Computed values

CuBi4Te7 (P-3m1), Ti substituting for Bi (site 2 of 2), 1 in 12
functional: TM
remark: doubtful: it includes the strain energy of another functional's geometry
substitution energy: -0.94 eV

HfZr2S4Se2 (P-3m1), neutral Se-on-S antisite (next to 3 Zr), 36-atom cell, from the pure elements
functional: r2SCAN meta-GGA
remark: doubtful: it includes the strain energy of another functional's geometry
defect formation enthalpy ΔHf: 0.44 eV

V3Cr5 (Cmmm), Mn substituting for V (site 1 of 2), 1 in 12
functional: r2SCAN meta-GGA
DOS within ~0.4 eV of EF: 0.661 states/eV per atom

trigonal Sn7Ge7Si2 (P3m1), Ga_{Ge} defect (site 3 of 7), 1 out of 21
functional: r2SCAN meta-GGA
calculated HOMO-LUMO gap: 0.000 eV